Computed values

With DD-RSH-CAM, we obtain for Ba-site K in BaMg₅As₄ in P-3m1 a (0/-) acceptor level above the valence band of 0.01 eV and a (0/-) acceptor level below the conduction band of 1.47 eV.

Calculations on Mg-site Al in Mg₃TeSe₂ in Cc (site 4a at 0.03 0.41 0.02) with r2SCAN+rVV10 with HSE06 band edges (remark: further charges may be stable) yield an unpaired-electron count n_unp at a net charge of +1 of 0.00 and an unpaired-electron count n_unp at a net charge of 0 of 1.

Calculations on CsCeF₅ (10-1) in P2₁/c (F (out of 3 F) termination above F, a half-occupied layer of F, 2 F, F, CsCeF₃, Cs₂Ce₂F₂, CsCeF₃, F, 2 F and 3 F, from the bulk band edges) with DFT-r2SCAN yield a VBM depth below vacuum of 8.81 eV.

Calculations on Sr-site Y in Sr₂(NO₃)(OH)₃ in P-62m with DFT-HSE06 (remark: further charges may be stable) yield a (+/0) donor level above the valence band of 4.09 eV and a (+/0) donor level below the conduction band of 0.66 eV.

Calculations on S on the Mo site in MoSeS in P-6m2 (site 1d at 1/3 2/3 0.5, in the growth that favours it most) with r2SCAN+rVV10 with HSE06 band edges yield a formation energy with the Fermi level at midgap of 3.68 eV.

Calculations on β-BaZn₂P₂ (001) (a half-occupied layer of Ba termination above P) with DFT-r2SCAN (remark: The ionisation energy lies outside the usual range, so it may be wrong) yield a directionally averaged tensile surface stress of -0.4 N/m.

Calculations on rock-salt PbS (100) (PbS termination above PbS) with r2SCAN+rVV10 yield a directionally averaged tensile surface stress of 0.3 N/m.

Calculations on a neutral missing Mo atom in 3R-MoSe₂ (Mo-rich) with r2SCAN+rVV10 yield a formation energy E_f of 6.13 eV.